Calculated properties

amorphous SiO2 with 4.1 OH/nm², reaction O-H* + Ti(NMe2)4 → O-Ti(NMe2)3* + HNMe2 (Ti(NMe2)4 = tetrakis(dimethylamido)titanium) at a full inhibitor layer of acetic acid (bound by AcOH + OH* → C2H3O2* + H2O; 3.4 per nm²), less one molecule per cell,, 1.45 nm² cell by optB88-vdW//r2SCAN+rVV10 (remark: not checked against measurements; from a constrained structure, not a true saddle; one patch of a glass that a learned potential made; the slab has a lower form) => ΔE‡ relative to the separated reactants -1.12 eV, activation barrier from the adsorbed state -0.03 eV, increase in TS energy caused by the inhibitor, relative to the uninhibited surface, each at its best site 0.53 eV
polar orthorhombic (Pca21) ZrO2 with La on 12.5% of the cation sites and compensating vacancies on 3.12% of the O sites, stress-free, one quasi-random Zr28La4O62 cell, single domain, axis 1 the long one and 3 along the polarization as counted from fluorite by HSE06 (remark: not checked against measurements; the polar phase is strongly distorted) => elastic stiffness coefficient c44 (Voigt notation) 67 GPa, elastic stiffness coefficient c55 (Voigt notation) 51 GPa, elastic stiffness coefficient c66 (Voigt notation) 72 GPa
wurtzite gallium(III) nitride, Si–vacancy complex (Si_Ga–V_Ga), charge 0, spin 1, about C1 symmetry, nucleus: Si with 4 N at 1.70 to 1.80 Å, part of the defect, 5.15 Å from the atom with the most spin by HSE06 (remark: the ground state is unsure; the isotropic part lacks core polarization) => smallest-magnitude principal value of the ²⁹Si hyperfine tensor 0.03 MHz, ²⁹Si hyperfine parameter A2 (principal values ordered by magnitude) 0.38 MHz, ²⁹Si HF tensor principal value Aii (largest in magnitude) 0.49 MHz
TiO2 (anatase, 8 f.u.) with Y on 1 of the Ti sites and 1 Li in interstitial positions, lowest arrangement found, stress-free, space group Cm, the ideal anatase cell's axes a ≤ b by LDA (remark: not checked against measurements; functionals give different space groups; the cell is polar, so this may be a frozen ferroelectric's response; includes local shifts around the defects) => ionic contribution to the polarization based on formal charges 12.7 μC cm⁻²